Simulation summary

According to DFT (r2SCAN), In3ZnLa8 (space group Cmc2_1, no. 36) has a resistivity–mean free path product along the worst axis of 55.3 ×10⁻¹⁶ Ω m². At the r²SCAN+rVV10 level, La2Fe2I (space group P63/mmc) shows a resistivity–mean free path product along the worst axis of 950 ×10⁻¹⁶ Ω m². According to DFT (r2SCAN), ScMnSe3 (space group R-3, no. 148) has a resistivity–mean free path product along the worst axis of 53.5 ×10⁻¹⁶ Ω m² and a degree of spin polarization of the current of 100 %. At the DFT (r2SCAN) level, Zr6CoIn2 (space group P-62m) shows a resistivity–mean free path product along the worst axis of 40.6 ×10⁻¹⁶ Ω m² and a degree of spin polarization of the current of 31 %. According to DFT (r2SCAN), Ti2AuAl2 (space group P4/mbm) has a resistivity–mean free path product along the worst axis of 50.0 ×10⁻¹⁶ Ω m². At the DFT (r2SCAN) level, Mg4AgIn5 (space group P4/mmm) shows a resistivity–mean free path product along the worst axis of 14.0 ×10⁻¹⁶ Ω m². At the DFT (r2SCAN) level, Hf5P6 (space group C2/m, no. 12) shows a resistivity–mean free path product along the worst axis of 20.3 ×10⁻¹⁶ Ω m². According to DFT (r2SCAN), Zn2Cu3 (space group Fdd2, no. 43) has a resistivity–mean free path product along the worst axis of 11.7 ×10⁻¹⁶ Ω m².